We ran HSE06+BSE on pyrochlore Sc2Si2O7 [Fd-3m] and found that its binding energy of the lowest direct exciton is 0.792 eV, its energy of the lowest bright exciton is 5.063 eV and its refractive index at 589 nm with excitons is 2.068. Measurements on Sc2Si2O7 (thortveitite, C2/m) find a refractive index of 1.756 (single crystal, at 589 nm, least principal value).

We ran HSE06+BSE on BiMgRbCl6 [P312] and found that its binding energy of the lowest direct exciton is 1.363 eV, its energy of the lowest bright exciton is 3.756 eV, its onset of strong absorption (10 per μm) is 3.742 eV, its reflectance at 589 nm is 10.54 % and its refractive index at 589 nm is 1.962.